Relaxed structures from a DFT study of these cases:
- H2 adsorbed on Cu2O(100) with 5.6 bridging OH per nm² (a model of copper's native oxide), carrying the product of Mo(cht)(CO)3 → Mo(cht)(CO)2* + CO
- the reaction Mo(cht)(CO)2* + H2 → Mo(cht)(CO)2(H2) (which leaves the surface) on Cu2O(100) with 5.6 bridging OH per nm² (a model of copper's native oxide), carrying the product of Mo(cht)(CO)3 → Mo(cht)(CO)2* + CO
- the reaction Mo(cht)(CO)2* + H2 → Mo(cht)(CO)(H2)* + CO on Cu2O(100) with 5.6 bridging OH per nm² (a model of copper's native oxide), carrying the product of Mo(cht)(CO)3 → Mo(cht)(CO)2* + CO
- the reaction Mo(cht)(CO)2* + H2 → MoH(CO)2(cht·H)* on Cu2O(100) with 5.6 bridging OH per nm² (a model of copper's native oxide), carrying the product of Mo(cht)(CO)3 → Mo(cht)(CO)2* + CO

They can include metastable forms and reference structures, such as a clean host or a free molecule. Learned potentials proposed many of the starting structures, and made any amorphous part.

A slab (C9Cu64H26MoO42), relaxed in r2SCAN+rVV10 with the first 56 atoms held:
142
Lattice="11.9648 0 0 0 11.9648 0 0 0 30" pbc="T T F"
H 2.984 0.804 6.008
H 8.967 0.816 6.012
H 5.975 3.802 6.002
H 11.955 3.81 6.005
H 2.991 6.791 6.003
H 8.97 6.787 6
H -0.001 9.783 6.015
H 5.982 9.79 6.003
O 5.976 2.989 6.521
O 11.957 2.994 6.521
O 2.989 5.976 6.522
O 8.971 5.975 6.521
O 5.98 8.975 6.521
O 11.962 8.967 6.53
O 2.984 11.954 6.526
O 8.966 11.963 6.525
Cu 1.565 0.014 7.71
Cu 4.402 0.014 7.711
Cu 7.549 0.019 7.712
Cu 10.384 0.017 7.71
Cu 1.411 3.013 7.706
Cu 4.558 3.011 7.706
Cu 7.394 3.013 7.707
Cu 10.54 3.014 7.707
Cu 1.57 6.001 7.706
Cu 4.406 5.999 7.708
Cu 7.552 5.999 7.706
Cu 10.388 6.001 7.708
Cu 1.416 8.988 7.714
Cu 4.563 8.997 7.706
Cu 7.397 8.995 7.708
Cu 10.542 8.988 7.713
O 5.975 0.001 8.656
O 2.984 2.988 8.651
O 8.967 2.99 8.653
O 5.98 5.982 8.652
O 11.962 5.983 8.652
O 2.992 8.972 8.655
O 8.968 8.971 8.656
O 11.957 11.963 8.655
Cu 2.983 1.487 9.714
Cu 5.978 1.505 9.71
Cu 8.969 1.488 9.714
Cu 11.958 1.503 9.708
Cu 2.985 4.491 9.708
Cu 5.98 4.481 9.716
Cu 8.97 4.493 9.71
Cu 11.96 4.482 9.714
Cu 2.989 7.469 9.715
Cu 5.978 7.486 9.708
Cu 8.969 7.469 9.718
Cu 11.961 7.485 9.71
Cu 2.986 10.476 9.71
Cu 5.977 10.464 9.718
Cu 8.969 10.476 9.71
Cu 11.958 10.46 9.715
O 0.014 2.989 10.787
O 5.975 2.99 10.791
O 3.011 5.977 10.789
O 8.981 5.98 10.788
O 6.006 8.971 10.793
O 11.937 8.969 10.792
O 2.948 11.961 10.794
O 8.965 11.962 10.789
Cu 4.517 5.963 11.846
Cu 1.473 8.96 11.848
Cu 4.492 8.974 11.84
Cu 1.462 0.007 11.88
Cu 4.452 0.003 11.853
Cu 7.469 0.002 11.856
Cu 10.441 0.013 11.883
Cu 1.495 2.969 11.875
Cu 4.49 2.965 11.875
Cu 7.474 3.002 11.857
Cu 10.491 2.994 11.861
Cu 1.523 5.94 11.864
Cu 10.474 5.948 11.856
Cu 7.503 5.982 11.873
Cu 7.491 8.983 11.887
Cu 10.479 8.98 11.912
O 5.961 0.017 12.903
O 2.992 2.949 12.941
O 8.985 3.029 12.905
O 0.014 5.904 12.91
O 6.006 5.959 12.929
O 2.98 8.96 12.896
O 11.932 0.017 12.957
O 8.982 9.003 12.971
Cu 3.117 7.383 13.828
Cu 0.038 7.502 13.806
Cu 5.939 7.549 13.845
Cu 0.022 10.373 13.841
Cu 5.907 10.405 13.84
Cu 2.968 1.383 13.896
Cu 8.946 1.478 13.878
Cu 5.994 1.574 13.876
Cu 11.951 1.578 13.925
Cu 0.032 4.367 13.91
Cu 6.019 4.388 13.881
Cu 3.096 4.528 13.864
Cu 9.021 4.57 13.895
Cu 9.023 7.419 13.9
Cu 2.979 10.526 13.859
Cu 8.969 10.588 13.906
O 8.814 0.067 15.039
O 3.183 5.967 15.022
O 0.259 8.917 15.021
O 5.808 8.977 14.997
O 5.977 2.98 15.077
O 11.949 2.984 15.129
O 8.972 5.985 15.068
O 2.882 11.921 15.064
H 1.201 8.925 15.259
H 4.039 5.964 15.471
H 6.789 2.964 15.599
H 9.762 6.044 15.622
H 6.594 8.991 15.57
H 9.501 0.094 15.721
H 0.793 2.948 15.654
H 3.648 11.9 15.65
H 1.654 6.733 16.382
O 8.169 9.079 16.497
C 9.327 8.901 16.604
H 11.656 5.488 16.717
H 4.727 10.311 16.861
Mo 11.176 8.642 17.007
C 11.044 10.587 17.108
C 1.054 7.057 17.23
O 10.864 11.733 17.215
C 11.775 6.36 17.356
H 4.497 10.734 17.432
H 2.454 8.58 17.588
C 1.522 8.142 17.933
H 9.798 6.062 18.057
C 10.676 6.691 18.18
C 10.505 7.811 19.029
C 11.45 8.84 19.211
C 0.986 8.611 19.262
H 9.498 7.965 19.403
H 1.469 9.554 19.519
H 11.091 9.702 19.763
H 1.241 7.894 20.054

A slab (C9Cu64H24MoO42), relaxed in r2SCAN+rVV10 with the first 56 atoms held:
140
Lattice="11.9648 0 0 0 11.9648 0 0 0 30" pbc="T T F"
H 2.984 0.804 6.008
H 8.967 0.816 6.012
H 5.975 3.802 6.002
H 11.955 3.81 6.005
H 2.991 6.791 6.003
H 8.97 6.787 6
H -0.001 9.783 6.015
H 5.982 9.79 6.003
O 5.976 2.989 6.521
O 11.957 2.994 6.521
O 2.989 5.976 6.522
O 8.971 5.975 6.521
O 5.98 8.975 6.521
O 11.962 8.967 6.53
O 2.984 11.954 6.526
O 8.966 11.963 6.525
Cu 1.565 0.014 7.71
Cu 4.402 0.014 7.711
Cu 7.549 0.019 7.712
Cu 10.384 0.017 7.71
Cu 1.411 3.013 7.706
Cu 4.558 3.011 7.706
Cu 7.394 3.013 7.707
Cu 10.54 3.014 7.707
Cu 1.57 6.001 7.706
Cu 4.406 5.999 7.708
Cu 7.552 5.999 7.706
Cu 10.388 6.001 7.708
Cu 1.416 8.988 7.714
Cu 4.563 8.997 7.706
Cu 7.397 8.995 7.708
Cu 10.542 8.988 7.713
O 5.975 0.001 8.656
O 2.984 2.988 8.651
O 8.967 2.99 8.653
O 5.98 5.982 8.652
O 11.962 5.983 8.652
O 2.992 8.972 8.655
O 8.968 8.971 8.656
O 11.957 11.963 8.655
Cu 2.983 1.487 9.714
Cu 5.978 1.505 9.71
Cu 8.969 1.488 9.714
Cu 11.958 1.503 9.708
Cu 2.985 4.491 9.708
Cu 5.98 4.481 9.716
Cu 8.97 4.493 9.71
Cu 11.96 4.482 9.714
Cu 2.989 7.469 9.715
Cu 5.978 7.486 9.708
Cu 8.969 7.469 9.718
Cu 11.961 7.485 9.71
Cu 2.986 10.476 9.71
Cu 5.977 10.464 9.718
Cu 8.969 10.476 9.71
Cu 11.958 10.46 9.715
O 0.014 2.991 10.786
O 5.969 2.99 10.792
O 2.95 5.978 10.792
O 8.975 5.978 10.79
O 6.007 8.971 10.793
O 11.953 8.971 10.791
O 3.004 11.962 10.792
O 8.97 11.96 10.785
Cu 4.457 5.968 11.848
Cu 1.487 8.975 11.849
Cu 4.499 8.962 11.846
Cu 1.514 0.028 11.864
Cu 4.508 0.002 11.852
Cu 10.461 0.016 11.855
Cu 1.491 2.998 11.879
Cu 4.483 2.999 11.877
Cu 7.471 2.971 11.855
Cu 10.49 2.981 11.859
Cu 1.469 5.966 11.887
Cu 7.474 5.968 11.851
Cu 10.45 5.966 11.887
Cu 7.499 8.948 11.879
Cu 10.498 8.954 11.913
Cu 7.49 11.951 11.87
O 5.998 0.003 12.934
O 0.001 0.057 12.906
O 8.984 2.945 12.902
O 2.985 3.005 12.947
O 5.965 5.956 12.898
O 2.99 8.971 12.905
O 11.939 5.972 12.964
O 8.994 8.924 12.959
Cu 5.932 7.527 13.849
Cu 0.082 10.428 13.805
Cu 3.122 10.548 13.838
Cu 3.09 1.427 13.874
Cu 8.982 1.399 13.887
Cu 0.015 1.602 13.895
Cu 6.014 1.578 13.879
Cu 5.993 4.396 13.867
Cu 11.942 4.408 13.926
Cu 8.921 4.499 13.87
Cu 3.008 4.577 13.894
Cu 8.937 7.345 13.899
Cu 3.033 7.401 13.862
Cu 0.084 7.571 13.857
Cu 5.961 10.379 13.857
Cu 8.968 10.514 13.877
O 8.77 5.907 15.034
O 0.346 9.025 15.031
O 5.832 8.951 15.01
O 8.888 11.942 15.049
O 3.182 11.957 15.04
O 5.97 2.991 15.071
O 11.914 2.988 15.108
O 2.991 6.003 15.07
H 1.298 9.03 15.222
H 4.042 -0.001 15.481
H 6.782 3.007 15.594
H 3.801 6.003 15.595
H 6.599 8.938 15.603
H 9.661 11.87 15.626
H 0.737 3.016 15.665
H 9.472 5.883 15.704
H 1.495 11.383 16.355
H 11.441 0.58 16.469
O 8.201 8.94 16.591
C 9.365 9.062 16.601
O 10.863 6.152 17.031
Mo 11.256 9.211 17.032
C 11.03 7.313 17.071
C 0.83 11.109 17.172
C 11.59 11.77 17.22
H 2.317 9.686 17.749
C 1.309 10.021 17.97
H 9.712 0.266 18.107
C 10.635 11.719 18.383
C 10.294 10.289 18.759
C 0.607 9.261 18.929
H 9.256 10.12 19.026
H 11.051 0.297 19.243
C 11.204 9.36 19.297
H 1.152 8.423 19.351
H 10.82 8.553 19.91
